Calculated properties

At the DFT (PBEsol) level, the band of the C-O stretch of O bonded to C and Ru (the higher in wavenumber of 2 such; one mode per cell) at the reacting site after the step W(CO)6 → W(CO)5* + CO* on bare Ru(0001) surface (in-plane cell area of 1.0 nm²) (remark: the product may have lower forms) shows a d_avg of the bonds involved in the stretching mode of 1.236 angstrom.

At the RPBE on rescaled r²SCAN geometries level, an I interstitial defect in intermetallic IrAl (space group Pm-3m, no. 221) (iodine in its most stable position, adjacent to 2 Al and 4 Ir, off-site displacement of host Al, uptake from HI with H2 evolution) (remark: not checked against measurements; the real crystal is probably full of vacancies, unlike this ideal one; the small cell strains the interstitial, raising its energy) shows a solution energy E_sol excluding zero-point energy of 13.01 eV and a heat of solution with the ZPE correction calculated in r2SCAN of 13.05 eV.

At the HSE06 hybrid DFT level, a Zn atom (bonded to 2 O at 1.96 to 2.09 Å and 1 Ga at 2.38 Å; 1.7 Å from the defect's centre; 0.1 Å into the amorphous Al2O3 from the interface) at an O vacancy (charge 0; 1.0 Å into the amorphous InGaZn4O7 from the interface) in a stack of a-Al2O3-coated a-InGaZn4O7 (remark: one small model of the interface; includes a wider rearrangement of the stack; atoms move off their sites) shows a Zn IAO charge (ground state) of 1.32 e.

According to HSE06 hybrid DFT, Na incorporated on the Mg sublattice complexed with a vacant Mg site in magnesium oxide (charge -1, spin 1, about C2v symmetry, nucleus: Mg with 6 O at 2.02 to 2.16 Å, 2.02 Å from the atom with the most spin, mean of 2 alike) (remark: the isotropic part lacks core polarization) has a ²⁵Mg Fermi contact term a_iso of 1.50 MHz and a b(²⁵Mg) = (A∥ − a)/2 of -0.16 MHz.

According to RPBE on r²SCAN geometries, the Si recoil in disilicon dinitride oxide (sinoite structure with axes ordered c < b < a, struck atom with 3 N and 1 O neighbours, 200-atom supercell at 0 K, kicked along [-1 -0.34 0.94], 36° from pointing at a bonded neighbour, on a path that misses the N atom 3.8 Å ahead by 0.9 Å, one trajectory after a 32.6 eV recoil) (remark: not checked against measurements) has a max. PE over trajectory frames (perfect lattice taken as zero) of 23.32 eV.

According to r²SCAN ΔSCF, Be incorporated on the Ga sublattice complexed with Sc incorporated on the Ga sublattice in gallium nitride (charge -1, atom: Be with 4 N at 1.79 to 1.88 Å, part of the defect) (remark: such values missed their lab check, which had only other elements) has a Be 1s binding energy minus that of beryllium substituting for gallium in charge state -1 of -0.03 eV.

At the DD-PBE0 on HSE06 geometries level, Co on Hf's site in HfSiO4 (space group I41/amd) (charge -1, spin 2, about C2v symmetry, nucleus: O with 1 Si at 1.62 Å, 1 Hf at 2.10 Å and 1 Co at 2.12 Å, 2.12 Å from the atom with the most spin, mean of 2 alike) shows an isotropic hyperfine parameter a for ¹⁷O of -13.2 MHz, an electron–nuclear dipolar coupling constant T for ¹⁷O (A∥ = A_iso + 2T) of -5.85 MHz, a ¹⁷O C_Q of 3.58 MHz and a spin density integrated over the atom's Voronoi cell of 0.121 electrons.

At the PBEsol at r²SCAN's lattice level, N incorporated on the O sublattice complexed with Zn incorporated on the Sn sublattice in rutile tin dioxide (space group P42/mnm, no. 136) (charge +2, C1 symmetry, local vibrational mode: the 2nd highest of 2 found about its light atoms, an asymmetric O-N-O stretch) (remark: its lab check passed, but had no case like this) shows a harmonic vibrational frequency of 844 1/cm.

At the r²SCAN+rVV10 on r²SCAN geometries level, an extra Co atom in amorphous WO3 (charge +3, mean over cells) (remark: not checked against measurements; a learned potential made the glass; a saddle is unconfirmed; a lower path may be missing) shows a migration barrier over 10 Å from the lowest-energy site of 2.96 eV.

At the r²SCAN+rVV10 level, one H2 molecule in amorphous ZnSnO3 (at one cell's bottleneck, centred 1.52 Å from the nearest atom of the undisturbed glass, closest contact H to O 1.85 Å) (remark: not checked against measurements; a learned potential made the glass; bonds of the glass change; for the intact gas, which may also react with the glass; one of the path's saddles is unconfirmed, so the barrier may be too low; a lower path may be missing) shows an energy barrier for permeation from the gas phase to the highest saddle point on the most favourable path through the glass of 1.66 eV, a diffusion energy barrier ΔE_diff (top of the easiest pathway through the glass, with the lowest-energy site as zero) of 1.56 eV and a ZPE correction to the permeation barrier of 0.19 eV.

According to r2SCAN meta-GGA, an In atom (bonded to 6 O; 3.37 Å from the defect) at an O vacancy (charge +2; the missing O was bonded to 3 In; nearest metals In at 2.0 Å, In at 2.0 Å, In at 2.2 Å, In at 3.4 Å and In at 3.4 Å) in non-crystalline In-Zn oxide of metal composition In:Zn = 2:1 (remark: not checked against measurements; a learned potential made the glass; without the cell's charged background, about 0.2 eV higher per unit of positive charge; with the core hole its sign may differ) has an In 1s XPS binding energy shift (initial-state approximation) referenced to the mean of all In sites in the defect-free film of 0.07 eV and an initial-state indium 1s core-electron binding energy minus that of the same atom without the defect of 0.14 eV.

At the r2SCAN meta-GGA level, a Ga atom (bonded to 4 O; 3.03 Å from the defect) at an O vacancy (charge +2; the missing O was bonded to 3 Ga; nearest metals Ga at 1.9 Å, Ga at 2.6 Å, Ga at 2.8 Å, Ga at 3.0 Å and Ga at 3.0 Å) in non-crystalline Ga-Zn oxide of metal composition Ga:Zn = 5:1 (remark: not checked against measurements; a learned potential made the glass; includes a lasting rearrangement of the glass; without the cell's charged background, about 0.2 eV higher per unit of positive charge; with the core hole its sign may differ) shows a Ga 1s XPS binding energy shift (initial-state approximation) referenced to the mean of all Ga sites in the defect-free film of 0.08 eV and an initial-state gallium 1s core-electron binding energy minus that of the same atom without the defect of 0.29 eV.

At the r²SCAN on rescaled RPBE geometries level, S trapped at a vacancy in Co (space group Fm-3m) (ferromagnetic, vacancies in equilibrium, under 1 bar of S2, if no compound forms) (remark: not checked against measurements; it has a very soft mode at the vacancy, so its vibrations are rough; this functional tends to overestimate metals' moments) shows a common logarithm of the equilibrium S-to-host atom ratio in solid solution at 100 °C of -10.6, a common logarithm of the equilibrium S-to-host atom ratio in solid solution at 400 °C of -7.0 and a common logarithm of the equilibrium S-to-host atom ratio in solid solution at 800 °C of -5.3.

At the r²SCAN on r²SCAN+rVV10 geometries level, a C atom (bonded to 3 C and Ga; one of 3 alike) of intact adsorbed Ga(tBu)3 on α-cristobalite SiO2(101) slab with single (Q3) silanols at a coverage of 4.9 nm⁻² (surface concentration Γ = 0.61 nm⁻²) shows a ground-state partial charge on C from Bader analysis of -0.22 e, a Bader charge on core-ionised C, counting the hole's positive charge of -1.07 e, a core-hole-induced increase in the adsorbate's Bader electron count (overestimates CT) of 0.07 and a CLS_max − CLS_min for C 1s over like atoms (initial state) of 0.15 eV.

According to r2SCAN meta-GGA, bulk diffusion of Zr in Rh (remark: this method missed its lab check) has an energy barrier for migration of the pair formed by Zr on a Rh site and a Rh vacancy of 1.81 eV.

According to HSE06 at r²SCAN's lattice, C incorporated on the O sublattice complexed with Ga incorporated on the In sublattice in bixbyite indium oxide (space group Ia-3, no. 206) (charge +2, C1 symmetry, local vibrational mode: the highest of 3 found about its light atoms, an asymmetric O-C-O stretch) (remark: its lab check passed, but had no case like this) has a harmonic vibrational frequency of 1490 1/cm.

At the r²SCAN + T-matrix and Boltzmann transport level, Gd on Ga's site in β-Ga2O3 (space group C2/m) (octahedral Ga site, neutral, averaged over directions) (remark: this method missed its lab check) shows a threshold defect concentration (10% decrease in lattice thermal conductivity κ_lat, 300 K) of 1.8e+19 per cm³ and a threshold defect concentration (50% decrease in lattice thermal conductivity κ_lat, 300 K) of 4.1e+20 per cm³.

According to ωB97X-D3(BJ), the gas-phase reaction of copper N,N'-dimethylacetamidinate, Cu(Me-amd), with atomic chlorine to form Cu(CH3NC(CH3)NCH2) and HCl (Me-amd: N,N'-dimethylacetamidinate) has a distance between the C and H atoms of the reacting bond in the first reactant of 1.10 angstrom, a Mayer's bond order for the reacting carbon-hydrogen bond in the first-listed reactant of 0.97, a Hirshfeld charge of Cu in the first reactant of 0.38 e and a reaction-centre C charge in the first reactant by Hirshfeld partitioning of -0.08 e.

According to PBEsol on r²SCAN+rVV10 geometries, a wurtzite AlN(0001) film sandwiched between two Pt(111) electrodes under short-circuit boundary conditions (8 cation planes thick, fcc Pt strained to fit the film, abrupt single-domain model, with 1/3 N removed and 1/3 O added for each outermost cation at its top interface) (remark: not checked against measurements; an electrode reconstructed) has a shift in the average of the top and bottom electron barriers on switching the polarization from down to up of -0.33 eV and an energy of the up-polarized state relative to the down-polarized state of 0.18 J m-2.

At the RPBE ΔSCF on r²SCAN+rVV10 geometries level, a C atom (bonded to H and 2 C, and to W of the surface) of intact adsorbed Ru(EtCp)2 on pristine W(110) (surface concentration Γ = 0.88 nm⁻²) (remark: not checked against measurements; partly dissociated, with a bond stretched by over 18%) shows a ΔE_B(C 1s) after adding the work function Φ of the adsorbate-free surface, relative to C bound to H, 2 C and Ru in gaseous (EtCp)2Ru (1.43, 1.43 and 2.18 Å from its non-H neighbors) of -1.28 eV.

According to RPBE + harmonic transition-state theory on rescaled r²SCAN geometries and vibrations, Br interstitial migration in trimolybdenum silicide (space group Pm-3n, no. 223) (HBr/H2 atmosphere at 1 bar per gas, treated as a dilute solid solution with no compound precipitation) (remark: not checked against measurements; the small cell strains the interstitial, raising its energy; the small cell strains the saddle, raising its energy) has a log10 permeability in atoms/(m·s) at 100 °C of -123.7, a log10 permeability in atoms/(m·s) at 400 °C of -61.2 and a log10 permeability in atoms/(m·s) at 800 °C of -32.2.

According to HSE06+rVV10 on r²SCAN+rVV10 geometries, V adatom on free-standing O-doped 1H-MoSe2 monolayer (one upper-face Se replaced by O) (remark: the same calculation in r2SCAN+rVV10 missed its lab check) has an energy at the penetration transition state, referenced to the free atom of 0.09 eV and a transition-state energy for passing through the sheet, relative to an adatom on the pristine sheet of 1.69 eV.

According to ωB97M-V/SMD//B3LYP-D4 with no outer waters, the aqueous conversion of [Cr(C3H2O4)(OH)(H2O)3] (octahedral, quartet, ligand bound by 2 carboxyl O) to [Cr(C3H2O4)(OH)(H2O)4] (octahedral, quartet, ligand bound by 1 carboxyl O) (balanced by liquid water; ligand, in any protonation state: malonate) (remark: not checked against measurements) has a ΔG°(25 °C) of 37.3 kJ/mol.

According to r²SCAN+rVV10, the reaction Hf* + 4 F* + Sn(acac)2(g) → Hf vacancy + HfF3(acac)(g) + SnF(acac)(g) at a top Hf atom (originally bonded to 6 F) on HfF4(-111) (1.78 nm² cell) (remark: this method missed its lab check on which materials etch) has an overall reaction energy per atom removed of 2.43 eV.

According to BEEF-vdW on rev-vdW-DF2 geometries, an ordered monolayer of the carboxylic acid C7H5F9O2 (R-COOH → RCOO* + ½ H2, R = 1H,1H,2H,2H-perfluorohexyl) on pristine Mo(110) (2.38 molecules per square nanometre, with 1 in the computational cell) (remark: not checked against measurements) has a surface work function prior to functionalisation of 4.79 eV.

At the HSE06 on r²SCAN geometries level, an In atom (neighbours O at 2.03, 2.06 and 2.10 Å; nearest metal Zn at 2.70 Å; 3.54 Å from the defect) with the most spin in its sphere at an O vacancy holding one H (charge 0; as H on metal; the missing O was bonded to 2 In and 1 Zn; nearest metals Zn at 1.8 Å, In at 1.8 Å, In at 3.3 Å, Ga at 3.5 Å and In at 3.5 Å) in amorphous In-Ga-Zn oxide (In:Ga:Zn = 4:2:3) (remark: a learned potential made the glass; it may ionize in a larger cell; this form is never the stable one in HSE06) shows a N_s↑ − N_s↓ in the atom's PAW sphere of 0.168 electrons, a p component of the local spin magnetization in the PAW sphere of 0.081 electrons and a d-orbital spin population in the atom's PAW sphere of 0.004 electrons.

According to PBEsol ΔSCF on r²SCAN+rVV10 geometries, an F atom (bonded to Si; one of 2 alike) of intact adsorbed SiF4 on bare TiO2 anatase (101) surface (surface concentration Γ = 0.86 nm⁻²) (remark: not checked against measurements; at best metastable, as a reacted form is lower) has a F 1s XPS chemical shift referenced to the F atom bonded to Si in the free SiF4 molecule of -3.04 eV.

At the LC-ωPBE-D3(BJ)/SMD//B3LYP-D4 level, Ge–Si bond cleavage in GeH3-SiH3 (a cluster model of SiGe) by HF together with H3O⁺ in aqueous solution (3 further explicit waters, etchant at 1 mol/L, its parts already together, an alternative to the lowest path found, dissociative path) (remark: this method missed its lab check; rough, as a constrained structure stands in for a saddle; ωB97M-V's barriers for Ge and SiGe are far above those from measured etch rates) shows an effective activation Gibbs energy at 25 °C (maximum rise above the lowest preceding minimum, reactants included) of 195.5 kJ/mol.

According to transition-state theory on HSE06-D3(BJ)//r²SCAN+rVV10, the etch step F2(g) → F (on the site's neighbour Si) + F (on the site's own Si), with the surface's Si-Si parted (the first reaction of F2 near the Si-Si back bond of (*Si)(*SiH)SiF2; once the site has reacted with 1 HF) on (110)-oriented silicon in which every top surface atom carries one H atom (simulation cell of 1.25 nm²) (remark: r2SCAN+rVV10 missed its lab check on barriers; another bond may react more easily; its electronic state is in doubt; the saddle may be that of another motion) has a log₁₀ of the barrier-crossing rate (s⁻¹ per free site) from the gas phase at 25 °C and 1 Torr of 3.8, a log₁₀ of the barrier-crossing rate (s⁻¹ per free site) from the gas phase at 250 °C and 1 Torr of 3.9 and a log₁₀ of the barrier-crossing rate (s⁻¹ per free site) from the gas phase at 600 °C and 1 Torr of 4.1.

At the HSE06 hybrid DFT level, Va_Be-mediated Zn_Be diffusion in wurtzite beryllium oxide (path: the lowest for long-range travel within one plane, charge -2) (remark: a rival form or path lies close; not checked against measurements) shows a migration volume (positive if pressure raises the barrier) of -0.2 Å^3, a biaxial strain sensitivity of the activation energy for migration, (001) plane, tension positive of -7 meV/%, a (∂E_m/∂ε)_min over orientations, uniaxial stress along [100], tension positive of -46 meV/% and a maximum strain derivative of the migration barrier over orientations, uniaxial stress along [100] (tensile strain positive) of 65 meV/%.

According to r2SCAN meta-GGA, a Si dangling bond (backed by two O and one Si) with added NH2 near the interface of SiO2 on Si(001) (model 2) (0.9 Å into the amorphous SiO2 from interface 1) (remark: one site in one model; the defect moves or rebonds away from this site; the site was built around H, so may be tight; a lower structure may be missing; its depth differs with its charge; not checked against measurements) has a passivation reaction energy (negative if exothermic) exchanging atoms with N2 molecules and H2 molecules at a Fermi level at mid-gap of Si of -1.73 eV and a reaction energy for passivation by NH3 with release of 1/2 H2 (E_F at Si mid-gap, negative = exothermic) of -0.74 eV.

At the r2SCAN meta-GGA level, an O vacancy holding one H in amorphous In-Si oxide (In:Si = 14:1) (charge +1, with H bonded to In at 1.92 Å, In at 2.07 Å, and 2.61 Å from the nearest O) (remark: a learned potential made the glass; this method's wavenumbers just missed their lab check) shows a wavenumber of the stiffest harmonic H mode of 1355 1/cm and a net charge on H by Bader partitioning of -0.48 e.